Calculated properties

Formula  Symmetry  Case  Theory  Remark  Result
orthorhombic AlIn4Mg3Ba2  #21  Sn-for-Mg substitution (SnMg) (4-fold site), 1/9 substitution  vdW-DF-C09  doubtful: it includes the strain energy of another functional's geometry  substitutional energy -0.29 eV
monoclinic HfLa2CaO6  #14  (010)-oriented surface, 6.0 Å thick film  BEEF-vdW  -  VBM depth below vacuum 5.37 eV
trigonal BiSnCuCo  #156  -  SevenNet-l3i5 (machine-learned potential)  -  formation enthalpy 0.06 eV per atom
rhombohedral WNb2TaC3  #160  neutral W on the Ta site (WTa), 28-atom supercell, referenced to the pure elements  DFT-HSE06  doubtful: it includes the strain energy of another functional's geometry  E_form 1.00 eV
rhombohedral TaZr3Y3N8  #166  neutral Y on the Zr site (YZr), 30 atoms per supercell  DFT-PBEsol  -  electronic density of states near the Fermi level (within about 0.4 eV) 0.134 states/eV per atom
orthorhombic Ni2Cu2AgCa  #44  -  DFT-PBEsol  -  volume 14.0 Å³/atom
orthorhombic Zn3Sr2O5  #71  (010)-oriented surface, 6.3 Å thick film  vdW-DF3-opt1  -  VBM depth below vacuum 4.61 eV
monoclinic Ga2Cu9Sc  #12  Cd-for-Ga substitution (CdGa), 1/6 substitution  DFT-r2SCAN  -  electronic density of states near the Fermi level (within about 0.4 eV) 0.442 states/eV per atom
monoclinic SnCa2SiO6  #12  -  DFT-PBEsol  -  isotropic aggregate VS 4.369 km/s; elastic-constant Debye temperature TD 655.5 K
tetragonal InPd14Zr  #123  neutral Pd vacancy (VPd) (site 5 of 5), 32-atom supercell, referenced to the pure elements  AM05  doubtful: it includes the strain energy of another functional's geometry  E_form 1.72 eV
tetragonal Hf3Ge2  #127  Sn-for-Hf substitution (SnHf) (4-fold site), 1/18 substitution  DFT-HSE06  -  electronic density of states near the Fermi level (within about 0.4 eV) 0.394 states/eV per atom
HfZrAuAg  P4mm  neutral Au-on-Zr antisite, 32-atom cell, from the pure elements  r2SCAN+SOC  doubtful: it includes the strain energy of another functional's geometry  E_form 0.68 eV